Computed values

Crystal, Symmetry, System, Method, Volume [Å³ per atom]
alpha-ThSi2-type LaSi₂, #141, -, HSE, 21.6
ZnGa₂SeTe₃, #1, ordered P1 structure with 42% unlike-atom pairs, GGA-PBEsol, 28.1